Simulation summary

We ran harmonic transition-state theory on rev-vdW-DF2 on the reaction Rh(C2H4)2(Cp)* → Rh(cyclo[CCHCHCHCH])(C2H4)2* + H* on Rh(111) precovered with 12.7 H per nm² (1.57 nm² cell) (remark: this method missed its lab check on clean surfaces' barriers; may be too fast, as any rise to the separated fragments isn't counted) and found that its log10(kf/s⁻¹) at 200 °C is 9.3, its log10(kf/s⁻¹) at 300 °C is 9.8 and its log10(kf/s⁻¹) at 400 °C is 10.2.
We ran harmonic transition-state theory on optB88-vdW//rev-vdW-DF2 on Al(CH3)2F(a) → Al(CH3)F(a) + CH3(a) on the molybdenum (111) surface (remark: the same calculation in rev-vdW-DF2 missed its lab check on barriers; the saddle has no imaginary mode on a rigid slab) and found that its log10(kf/s⁻¹) at 200 °C is 7.2, its log10(kf/s⁻¹) at 300 °C is 8.1, its log10(kf/s⁻¹) at 400 °C is 8.7, its lg(k_rev/s⁻¹) at 300 °C, site-normalised, unit coverages is 9.1 and its log10 of the probability of reaction per surface impingement from the gas at 300 °C is 0.0.
When the reaction Ru(acac)2(CO)* → Ru(acac)(CO)* + acac* on Ru/Si-terminated CsCl-type RuSi(110) (acac: acetylacetonate) is calculated with harmonic transition-state theory on rev-vdW-DF2 (remark: this method missed its lab check on barriers), the log10(kf/s⁻¹) at 200 °C is 9.0, the log10(kf/s⁻¹) at 300 °C is 9.6, the log10(kf/s⁻¹) at 400 °C is 10.1 and the lg(k_rev/s⁻¹) at 300 °C, site-normalised, unit coverages is 6.6.
When the reaction cyclo[CH2CH2CH2CH2CH2]* → cyclo[CH2CH2CH2CH2CH]* + H* on Si-terminated ZrSi2(021) (axes c < a < b) is calculated with harmonic transition-state theory on optB88-vdW//rev-vdW-DF2 (remark: the same calculation in rev-vdW-DF2 missed its lab check on barriers; the barrier may be too low, as DFT didn't follow the whole path), the log10(kf/s⁻¹) at 200 °C is 0.0, the log10(kf/s⁻¹) at 300 °C is 2.0, the log10(kf/s⁻¹) at 400 °C is 3.4, the lg(k_rev/s⁻¹) at 300 °C, site-normalised, unit coverages is -3.8 and the log10 of the probability of reaction per surface impingement from the gas at 300 °C is -9.7.
When CHCH2CH2C(a) → CCH2CH2C(a) + H(a) on the Ir(111) facet is calculated with harmonic transition-state theory on RPBE//rev-vdW-DF2 (remark: the saddle has no imaginary mode on a rigid slab), the log10(kf/s⁻¹) at 200 °C is 13.0, the log10(kf/s⁻¹) at 300 °C is 13.1, the log10(kf/s⁻¹) at 400 °C is 13.1 and the lg(k_rev/s⁻¹) at 300 °C, site-normalised, unit coverages is 6.7.
When MoO2(NH3)Cl*-to-MoO2(HCl)(NH2)* conversion on Mo/N-terminated beta-Mo2N(001) is calculated with harmonic transition-state theory on r2SCAN+rVV10//rev-vdW-DF2 (remark: the same calculation in rev-vdW-DF2 missed its lab check on barriers; only an estimate, as no saddle converged), the log10(kf/s⁻¹) at 200 °C is -3.5, the log10(kf/s⁻¹) at 300 °C is -0.5 and the log10(kf/s⁻¹) at 400 °C is 1.6.
When the reaction cyclo[C(C(C)(CH2))CH(O)CC(C)CHCH]* → CH2C(C)CCHCHC(C)CCHO* on Ru(0001) is calculated with harmonic transition-state theory on rev-vdW-DF2 (remark: this method missed its lab check on barriers), the log10(kf/s⁻¹) at 200 °C is 9.3, the log10(kf/s⁻¹) at 300 °C is 10.1, the log10(kf/s⁻¹) at 400 °C is 10.6 and the log10(k_rev/s⁻¹) at 300 °C is 3.9.
We ran harmonic transition-state theory on rev-vdW-DF2 on the decomposition of chemisorbed or physisorbed CH3OH to surface-bound CH3O and H on Ni/Si-terminated NiSi(111) (remark: this method missed its lab check on barriers) and found that its log10(kf/s⁻¹) at 200 °C is 11.5, its log10(kf/s⁻¹) at 300 °C is 11.8, its log10(kf/s⁻¹) at 400 °C is 11.9, its lg(k_rev/s⁻¹) at 300 °C, site-normalised, unit coverages is -0.8 and its log10 of the probability of reaction per surface impingement from the gas at 300 °C is 0.0.
We ran harmonic transition-state theory on rev-vdW-DF2 on CH2NH* → CH2* + NH* on Si-terminated RhSi(011) (MnP-type, b < a < c) (remark: this method missed its lab check on barriers) and found that its log10(kf/s⁻¹) at 200 °C is -1.9, its log10(kf/s⁻¹) at 300 °C is 0.9, its log10(kf/s⁻¹) at 400 °C is 2.8, its lg(k_rev/s⁻¹) at 300 °C, site-normalised, unit coverages is 5.5 and its log10 of the probability of reaction per surface impingement from the gas at 300 °C is -4.5.
When the surface reaction SiBrCH3_ads → CH3_ads + SiBr_ads on tetragonal WSi2(112), Si termination is calculated with harmonic transition-state theory on rev-vdW-DF2 (remark: this method missed its lab check on barriers; a much lower path may exist), the log10(kf/s⁻¹) at 200 °C is -1.1, the log10(kf/s⁻¹) at 300 °C is 1.3, the log10(kf/s⁻¹) at 400 °C is 3.0 and the lg(k_rev/s⁻¹) at 300 °C, site-normalised, unit coverages is 0.0.
When the reaction Al(iPr-amd)(CH3)2* → Al(iPr-amd)(CH3)* + CH3* on Al/Ni-terminated NiAl(110) (iPr-amd: N,N'-diisopropylacetamidinate) is calculated with harmonic transition-state theory on r2SCAN+rVV10//rev-vdW-DF2 (remark: the same calculation in rev-vdW-DF2 missed its lab check on barriers), the log10(kf/s⁻¹) at 200 °C is 10.3, the log10(kf/s⁻¹) at 300 °C is 10.2, the log10(kf/s⁻¹) at 400 °C is 10.2, the lg(k_rev/s⁻¹) at 300 °C, site-normalised, unit coverages is 6.5 and the log10 of the probability of reaction per surface impingement from the gas at 300 °C is -1.0.
We ran harmonic transition-state theory on rev-vdW-DF2 on AlH3(a) → AlH2(a) + H(a) on the Cu(111) facet (remark: this method missed its lab check on barriers) and found that its log10(kf/s⁻¹) at 200 °C is 12.9, its log10(kf/s⁻¹) at 300 °C is 12.9, its log10(kf/s⁻¹) at 400 °C is 12.9, its lg(k_rev/s⁻¹) at 300 °C, site-normalised, unit coverages is 12.2 and its log10 of the probability of reaction per surface impingement from the gas at 300 °C is 0.0.